transition-state theory on r2SCAN+rVV10 with PBEsol's prefactor gives a single W adatom at a close-packed step of Nb(110) (remark: this method missed its lab check on barriers; the adatom is metastable, as it's lower once it enters or rearranges the surface; the program warned about an electronic state; the slab's magnetism may be an artefact) a rate per path of descending the step by a hop (25 °C) of 2e-22 s⁻¹, a rate per path of descending the step by a hop (100 °C) of 1.3e-15 s⁻¹, a rate per path of descending the step by a hop (250 °C) of 7.7e-08 s⁻¹ and a rate per path of descending the step by a hop (400 °C) of 0.0016 s⁻¹.
transition-state theory on RPBE predicts that Au/Co(0001) (single adatom, B step, triangular microfacet) (remark: the same calculation in r2SCAN+rVV10 missed its lab check on barriers) has a rate per path of descending the step by a hop (25 °C) of 1.6e+07 s⁻¹, a rate per path of descending the step by a hop (100 °C) of 1.4e+08 s⁻¹, a rate per path of descending the step by a hop (250 °C) of 1.7e+09 s⁻¹ and a rate per path of descending the step by a hop (400 °C) of 6.9e+09 s⁻¹.
transition-state theory on r2SCAN+rVV10 predicts that Mg/Ag(111) (single adatom, B step, triangular microfacet) (remark: this method missed its lab check on barriers) has a rate per path of descending the step by a hop (25 °C) of 7.8e+06 s⁻¹, a rate per path of descending the step by a hop (100 °C) of 1e+08 s⁻¹, a rate per path of descending the step by a hop (250 °C) of 1.9e+09 s⁻¹ and a rate per path of descending the step by a hop (400 °C) of 9.5e+09 s⁻¹.